Simulation summary

Compound; System; Theory; Remark; Result
α-cristobalite SiO2(101) surface with 4.9 single silanol groups/nm²; reaction O-H* + SnMe(NMe2)3 → O-SnMe(NMe2)2* + HNMe2 (first ligand exchange), calculated in a cell of 1.63 square nanometers; HSE06-D3(BJ)//r2SCAN+rVV10; not checked against measurements; "adsorption energy before reaction (negative if bound) -1.42 eV; reaction energy (from the separated reactants to the separated products) -1.45 eV; reaction energy (from the separated reactants to the separated products, at the best site found) -1.52 eV; reaction energy (from the separated reactants to the adsorbed products, before desorption) -1.88 eV; desorption energy of the gaseous product 0.43 eV"
otherwise bare InN(10-10); "reaction H2O(g) + CH3* → OH* + CH4(g) (exchange with a surface group; the molecule's H atom bonds to the surface group's C atom, and the rest of the molecule stays on the surface) at a surface In atom, H adsorbed on a neighbouring N atom, 1.61 nm² slab cell"; r2SCAN+rVV10; not checked against measurements; "adsorption energy before reaction (negative if bound) -0.91 eV; reaction energy (from the separated reactants to the separated products) -0.77 eV; reaction energy (from the separated reactants to the adsorbed products, before desorption) -1.05 eV; desorption energy of the gaseous product 0.28 eV"
clean (110) surface of GaP; "reaction As(CH3)3(g) → As(CH3)2* + CH3* (dissociative adsorption; As(CH3)2 goes to the P atom and CH3 to the Ga atom) at two bonded surface atoms (bare Ga and bare P), calculated in a cell of 1.25 square nanometers"; RPBE//r2SCAN+rVV10; not checked against measurements; "adsorption energy before reaction (negative if bound) -0.26 eV; reaction energy (from the separated reactants to the product) -0.03 eV"
anatase TiO2(001) with a terminal hydroxyl coverage of 4.7 OH/nm²; reaction O-H* + Ti(OtBu)4 → O-Ti(OtBu)3* + tBuOH (first ligand exchange), cell cross-section 1.28 nm² parallel to the surface; RPBE//r2SCAN+rVV10; "not checked against measurements; crowded by its periodic images"; adsorption energy before reaction (negative if bound) 0.56 eV
Si(100)-(2×1)-H with singly H-terminated dimer atoms; reaction Si-H* + Mn(EtCp)2 → Si-Mn(EtCp)* + EtCpH (ligand exchange on a hydrogen-ended surface), cell cross-section 1.18 nm² parallel to the surface; r2SCAN+rVV10; "not checked against measurements; the gas's spin state is unsure"; "adsorption energy before reaction (negative if bound) -1.03 eV; reaction energy (from the separated reactants to the separated products) 0.10 eV"
diamond(111), with one H on each top C atom; etch step (*C)3CH + HCl(g) → (*C)3CCl + H2(g) (HCl replacing H), 0.88 nm² cell; HSE06-D3(BJ)//r2SCAN+rVV10 with a CCSD(T) cluster correction; not checked against measurements; "adsorption energy before reaction (negative if bound) -0.14 eV; reaction energy (from the separated reactants to the separated products) 0.65 eV; reaction energy (from the separated reactants to the adsorbed products, before desorption) 0.59 eV; desorption energy of the gaseous product 0.06 eV"
(0001) surface of α-Al2O3, hydroxylated with 15.3 bridging OH per nm²; reaction O-H* + GeH4 → O-GeH3* + H2 (first ligand exchange), calculated in a cell of 1.37 square nanometers; rev-vdW-DF2//r2SCAN+rVV10; not checked against measurements; "adsorption energy before reaction (negative if bound) -0.25 eV; reaction energy (from the separated reactants to the separated products) 0.06 eV; reaction energy (from the separated reactants to the separated products, at the best site found) -0.17 eV; reaction energy (from the separated reactants to the adsorbed products, before desorption) -0.02 eV; desorption energy of the gaseous product 0.09 eV"
Ge(001)-(2×1) with all other surface sites capped by H; "reaction Ge2H6(g) → GeH3* + GeH3* (dissociative adsorption; GeH3 goes to the Ge atom and GeH3 to the Ga atom) at the two atoms of one dimer (bare Ge and bare Ga), cell cross-section 2.56 nm² parallel to the surface"; rev-vdW-DF2//r2SCAN+rVV10; not checked against measurements; "adsorption energy before reaction (negative if bound) -0.47 eV; reaction energy (from the separated reactants to the product) -1.22 eV"
hydroxylated (111) surface of bixbyite-type In2O3, bearing 3.4 bridging OH groups per square nanometre; "reaction O-InMe(dmp)* + H2O → O-In(OH)(dmp)* + CH4 (co-reactant's ligand exchange; following O-H* + InMe2(dmp) → O-InMe(dmp)* + CH4; the grafted In is bonded to one O and one OH of the surface; dmp = 3-dimethylaminopropyl), cell cross-section 1.78 nm² parallel to the surface"; r2SCAN+rVV10; not checked against measurements; "adsorption energy before reaction (negative if bound) -1.16 eV; reaction energy (from the separated reactants to the separated products) -0.78 eV; reaction energy (from the separated reactants to the separated products, at the best site found) -0.98 eV; reaction energy (from the separated reactants to the adsorbed products, before desorption) -1.02 eV; desorption energy of the gaseous product 0.24 eV"
amorphous GaF3; ligand transfer F* + TiCl4 → Cl* + TiFCl3, which hands Cl to a top Ga atom (originally bonded to 5 F), 1.39 nm² cell; ωB97M-V//r2SCAN+rVV10; "not checked against measurements; a ligand has nearly transferred in the adsorbed state; one site of one small amorphous model"; adsorption energy before reaction (negative if bound) -1.39 eV
H/Ge(110) at a coverage of one H on every top-layer Ge atom; etch step (*Ge)(*GeH)2GeCl + HCl(g) → (*GeH)2GeCl2 + *GeH (HCl breaking the Ge-Ge back bond), computational cell spanning 1.36 nm² in the surface plane; RPBE//r2SCAN+rVV10; not checked against measurements; "adsorption energy before reaction (negative if bound) 0.02 eV; reaction energy (from the separated reactants to the product) 0.17 eV"
clean wurtzite ZnO(10-10) surface; reaction Sn(NMe2)4 → Sn(NMe2)3* + NMe2* (dissociative adsorption), cell cross-section 1.34 nm² parallel to the surface; HSE06-D3(BJ)//r2SCAN+rVV10; not checked against measurements; "adsorption energy before reaction (negative if bound) -3.51 eV; reaction energy (from the separated reactants to the product, at the best site found) -3.73 eV"
4H-SiC(0001) with one OH on each top Si atom; reaction O-H* + WF6 → O-WF5* + HF (first ligand exchange), cell cross-section 0.98 nm² parallel to the surface; r2SCAN+rVV10; "not checked against measurements; on the hexagonally stacked one of this polytype's two terraces; that state lies past the path's highest saddle"; adsorption energy before reaction (negative if bound) -0.32 eV
amorphous AlOF (a-AlOF); ligand transfer F* + BBr3 → Br* + BFBr2, which hands Br to a top Al atom (originally bonded to 4 F and 2 O), simulation cell with a 1.39 nm² cross-section parallel to the surface; RPBE//r2SCAN+rVV10; "not checked against measurements; one site of one small amorphous model; the starting site has a lower form"; "adsorption energy before reaction (negative if bound) 0.69 eV; reaction energy (from the separated reactants to the separated products) -0.13 eV; reaction energy (from the separated reactants to the adsorbed products, before desorption) 1.24 eV"
dimer-reconstructed (100) face of Si0.5Ge0.5 with OH bound to each dimer's silicon atom and H to its germanium partner, alternating sides along the row; etch step (*GeH)(*Si)2Si(OH) + HF(g) → (*GeH)(*Si)2SiF + H2O(g) (HF replacing OH), central Si, starting bonds to O/Si/Si/Ge = 1.66/2.35/2.36/2.47 Å, dissociation of the 1.66 Å bond, 1.22 nm² per cell; HSE06-D3(BJ)//r2SCAN+rVV10; "not checked against measurements; one random arrangement of the alloy"; "adsorption energy before reaction (negative if bound) -0.64 eV; reaction energy (from the separated reactants to the separated products) -0.35 eV; reaction energy (from the separated reactants to the adsorbed products, before desorption) -0.76 eV; desorption energy of the gaseous product 0.41 eV"
amorphous HfO2 (6.7 F nm⁻²); ligand transfer F* + BBr3 → Br* + BFBr2, which hands Br to a top Hf atom (originally bonded to 5 F and 1 O), simulation cell with a 1.19 nm² cross-section parallel to the surface; ωB97M-V//r2SCAN+rVV10; "not checked against measurements; one patch of a glass that a learned potential made; the surface is metastable, as it has a lower form"; "adsorption energy before reaction (negative if bound) -1.47 eV; reaction energy (from the separated reactants to the separated products) -0.48 eV; reaction energy (from the separated reactants to the adsorbed products, before desorption) -0.71 eV; desorption energy of the gaseous product 0.22 eV"
LaF3(0001); ligand transfer F* + SiFCl3 → Cl* + SiF2Cl2, which hands Cl to a top La atom (originally bonded to 9 F), 1.33 nm² cell; ωB97M-V//r2SCAN+rVV10; "not checked against measurements; other bonds change too"; "adsorption energy before reaction (negative if bound) -0.81 eV; reaction energy (from the separated reactants to the separated products) -0.75 eV; reaction energy (from the separated reactants to the adsorbed products, before desorption) -1.22 eV; desorption energy of the gaseous product 0.47 eV"
amorphous InGaZnO4 with 6.9 OH per nm²; reaction OH* + H2S → SH* + H2O (surface group's replacement), 1.16 nm² cell; HSE06-D3(BJ)//r2SCAN+rVV10; "not checked against measurements; one patch of a glass that a learned potential made"; "adsorption energy before reaction (negative if bound) -0.63 eV; reaction energy (from the separated reactants to the separated products, at the best site found) -0.61 eV"
α-AlF3(11-20); ligand transfer F* + SiHCl(CH3)2 → Cl* + SiHF(CH3)2, which hands Cl to a top Al atom (originally bonded to 5 F), 1.39 nm² cell; r2SCAN+rVV10; not checked against measurements; "adsorption energy before reaction (negative if bound) -1.05 eV; reaction energy (from the separated reactants to the adsorbed products, before desorption) -0.73 eV"
hydroxylated β-Ga2O3(010) with a terminal-OH coverage of 5.8 per nm² and a bridging-OH coverage of 5.8 per nm²; reaction O-H* + Ga(tBu)3 → O-Ga(tBu)2* + isobutane (first ligand exchange), cell cross-section 1.37 nm² parallel to the surface; ωB97M-V//r2SCAN+rVV10; not checked against measurements; "adsorption energy before reaction (negative if bound) -1.26 eV; reaction energy (from the separated reactants to the separated products) -2.18 eV; reaction energy (from the separated reactants to the separated products, at the best site found) -2.44 eV; reaction energy (from the separated reactants to the adsorbed products, before desorption) -2.55 eV; desorption energy of the gaseous product 0.37 eV"
clean InSb(110); "reaction In(CH3)3(g) → In(CH3)2* + CH3* (dissociative adsorption; In(CH3)2 goes to the Sb atom and CH3 to the In atom) at two bonded surface atoms (bare In and bare Sb), 1.80 nm² cell"; ωB97M-V//r2SCAN+rVV10; not checked against measurements; "adsorption energy before reaction (negative if bound) -0.84 eV; reaction energy (from the separated reactants to the product) -1.45 eV"
N-adatom 2×2 surface of AlN(0001), covered with H; "reaction GaCl3(g) + H* → GaCl2* + HCl(g) (exchange with a surface group; the molecule's Cl atom bonds to the surface group's H atom, and the rest of the molecule stays on the surface) at a surface N adatom, cell cross-section 1.00 nm² parallel to the surface"; RPBE//r2SCAN+rVV10; not checked against measurements; "adsorption energy before reaction (negative if bound) -0.41 eV; reaction energy (from the separated reactants to the separated products) 0.79 eV"
amorphous Si3N4 slab bearing 4.3 NH2 and 4.3 NH per square nanometer of surface; "etch step (*N)SiF3 + H2O(g) → *NH + SiF3(OH)(g) (H2O breaking the last Si-N back bond; once the site has reacted with 2 HF), at the silicon atom originally bound to fluorine at 1.57, 1.58 and 1.59 Å and to nitrogen at 1.68 Å, with the 1.68 Å bond being cleaved, 1.16 nm² slab model"; r2SCAN+rVV10; "not checked against measurements; one patch of a glass that a learned potential made; one site of one small amorphous model; the reference surface relaxed to a lower form; the surface is metastable, as it has a lower form"; adsorption energy before reaction (negative if bound) -0.66 eV
hydroxylated monoclinic-phase ZrO2(001) at 7.5 bridging OH per nm²; "reaction O-Ta(NMe2)4* + H2O → O-Ta(NMe2)3(OH)* + HNMe2 (co-reactant's ligand exchange; following O-H* + Ta(NMe2)5 → O-Ta(NMe2)4* + HNMe2; the grafted Ta is bonded to two O of the surface), calculated in a cell of 1.07 square nanometers"; r2SCAN+rVV10; not checked against measurements; "adsorption energy before reaction (negative if bound) -0.76 eV; reaction energy (from the separated reactants to the separated products) -0.65 eV; reaction energy (from the separated reactants to the separated products, at the best site found) -1.41 eV"